First-principles data

r²SCAN+rVV10 with HSE06 band edges gives interstitial C in 2H-MoTe2 (space group P63/mmc) (remark: a lower state may be missing; a charge may not be stable; such peaks were too low in GaN) a free-to-bound emission peak (radiative electron capture, initial q = +1) of 0.55 eV.